DFT results

r²SCAN run on La4PSnTe2 [P2/m, no. 10] finished: mean distance from the P site to its 6 nearest neighbours = 3.078 Å
r²SCAN run on CdCrIO6 [P-31c, no. 163] (remark: doubtful) finished: hole mass (harmonic mean over directions) = 3.953 m_e
LDA+SOC run on alpha-BeI2 [Ibam, no. 72] finished: computed smallest direct gap = 3.530 eV
PET-OMat-S (machine-learned potential) run on C3NbTiW2 [Cm, no. 8] finished: formation energy = -0.42 eV/atom
HSE run on Ag3KS2 [R-3m, no. 166] (remark: doubtful: it includes the strain energy of another functional's geometry) finished: formation energy = -0.31 eV/atom
r2SCAN+D3(BJ) run on Hf2PtS4Te2 [P3m1, no. 156] finished: density = 7.274 g/cm³, mean distance to the nearest neighbour = 2.568 Å, lattice constant a = 3.719 Å, lattice constant c = 17.83 Å, mean distance from the Pt site to its 3 nearest neighbours = 2.466 Å
PBEsol+DMFT run on Mn3Pd4In [I4/mmm], at 8 GPa (remark: not the ground state) finished: largest lasting moment of a d shell in the paramagnet = 3.875 μB, largest instantaneous moment of a d shell = 3.970 μB
r²SCAN run on Ga3InN3Sb [Cm, no. 8], +1.2% biaxial strain in the (001) plane finished: volume = 18.9 Å³/atom
DFT-LDA run on Ag3Bi2Cu3Sn2 [Pm, no. 6] finished: formation energy = 0.13 eV/atom
HISS+SOC run on AgLiP2Sr2 [Pmm2, no. 25] finished: computed band gap = 0.71 eV
GGA-PBEsol run on CsLaS2 [R-3m, no. 166], +1.6% biaxial strain in the (11-20) plane (remark: doubtful) finished: electron effective mass = 0.56 m_e
PBEsol+DMFT run on AsInMn2Pd4 [R-3m, no. 166], on the lattice of Mn2Pd4InSb finished: computed band gap = 0.00 eV
MS0 run on Pb3Pd2 [P6_3/mmc, no. 194] finished: volume = 23.4 Å³/atom
AM05 run on SnTe2 [Pa-3, no. 205] (remark: doubtful) finished: density of states within about 0.4 eV of the Fermi level = 0.560 states/eV per atom
MACE-MPA-0 (machine-learned potential) run on CoNi6Rh [P4/mmm, no. 123] finished: bulk modulus = 217 GPa
r²SCAN run on CaCuO2 [Cmmm], +1.5% biaxial strain in the (010) plane finished: lattice constant a = 5.473 Å, lattice constant b = 10.96 Å, lattice constant c = 3.196 Å, density = 4.700 g/cm³, mean distance to the nearest neighbour = 2.070 Å, shortest distance from O to its first shell of neighbours = 1.938 Å